First-principles data

- MoNb2Si2 [P4/mbm]: r²SCAN density 7.32 g/cc, energy above the lowest-energy combination of other phases 36 meV per atom, cohesive energy per atom 6.15 eV/atom, total density of states (TDOS) at EF 0.54 per eV per atom
- indium(I) chloride (InCl) [P4/nmm]: r²SCAN+rVV10 net spin moment 0.00 Bohr magnetons per atom